First-principles data

La2Pd3CuAl4 in P-4m2, point defect Ni_Cu, site fraction 1/4; MACE-MPA-0 (machine-learned potential); substitution energy: -0.32 eV